Computed values

When RbTbGeBr₆ in P312 is calculated with r2SCAN+rVV10 shifted to the HSE06 gap, the refractive index at long wavelengths is 1.92, the electronic permittivity is 3.68, the refractive index at 589 nm is 1.99, the birefringence at long wavelengths is 0.043, the birefringence at 589 nm is 0.057 and the Abbe number is 18. When La₆RuRh₂Pt in R3 is calculated with DFT-r2SCAN, the states at the Fermi level is 0.49 per eV per atom. We ran DFT-r2SCAN on the Mössbauer signal from 119Sn nuclei in Mg₃Sn₄ in R3̄m and found that its mean isomer shift against CaSnO3 or SnO2 is 2.61 mm/s. When C10H12Br4O in P21 is calculated with r2SCAN+rVV10, the mean Bader charge (C) is 0.05 e, the mean Bader charge (H) is 0.08 e, the mean Bader charge (O) is -1.18 e and the mean Bader charge (Br) is -0.06 e. We ran DFT-r2SCAN on V₃Mo₃B₄ in Amm2 and found that its nearest neighbours (B–B) is 1.82 Å, its nearest neighbours (V–B) is 2.29 Å and its nearest neighbours (Mo–B) is 2.33 Å. When Y₂IrAu₃Al₄ in P4̄m2 is calculated with DFT-r2SCAN, the permittivity at 633 nm (ε1) is -5.5 and the permittivity at 633 nm (ε2) is 13. When K₈Au₆O in R3̄ is calculated with DFT-r2SCAN, the volume is 33 Å³/atom. When Ba2AuBi3 in Pmm2 is calculated with r2SCAN+rVV10 (remark: metallic, and in good metals electrons carry most of the heat), the bulk over shear modulus is 3.60, the longitudinal sound speed is 2.47 km/s, the transverse sound speed is 1.11 km/s, the mean sound speed is 1.25 km/s, the Debye temperature is 113 K and the minimum lattice thermal conductivity is 0.24 W/(m K). We ran r2SCAN+rVV10 on BaGe₂S₅ in Fd3̄m and found that its band centre from the valence band top (filled shells, S 3p) is -1.89 eV. When CuVS2 in R3m is calculated with DFT-r2SCAN, the gap slope with pressure is 4.5 meV/GPa, the calculated gap slope with log volume is -0.39 eV, the calculated least direct gap slope with log volume is 0.32 eV, the log moment slope with log volume is 3.47 and the hydrostatic bulk modulus is 87.5 GPa. When W₃O₈ in P2/c is calculated with r2SCAN+U, the elastic constant (C11) is 195 GPa, the elastic constant (C12) is 83.7 GPa, the elastic constant (C13) is 88.2 GPa, the elastic constant (C22) is 210 GPa, the elastic constant (C23) is 117 GPa and the elastic constant (C33) is 212 GPa. We ran r2SCAN+U on Fe(VO)2(PO4)2 in P21/c and found that its bulk modulus is 101 GPa. When Ba₂Fe₂OS₂F₂ in I4/mmm is calculated with DFT-r2SCAN, the mean spins with what they induce (Fe) is 4 μB. We ran r2SCAN+rVV10 on Li₂CaIrCl₈ in P1̄ and found that its energy above hull is 43 meV/atom, its cohesive energy is 3.61 eV/atom, its density is 3.19 g/cm³, its formation energy with spin-orbit coupling is -1.661 eV/atom and its cohesive energy with spin-orbit coupling is 3.54 eV/atom. When TaPt₆In in P4/mmm is calculated with DFT-r2SCAN, the states at the Fermi level per eV per atom of its element (Ta 5d) is 0.030, the states at the Fermi level per eV per atom of its element (Pt 5d) is 0.16, the states at the Fermi level per eV per atom of its element (In 5s) is 0.007 and the states at the Fermi level per eV per atom of its element (In 5p) is 0.085. We ran r2SCAN+rVV10 on La4AsSe3 in I4/mmm and found that its states at the Fermi level per eV per atom of its element (La 5d) is 0.72, its states at the Fermi level per eV per atom of its element (La 4f) is 0.17, its states at the Fermi level per eV per atom of its element (As 4s) is 0.003, its states at the Fermi level per eV per atom of its element (As 4p) is 0.099 and its states at the Fermi level per eV per atom of its element (Se 4p) is 0.057.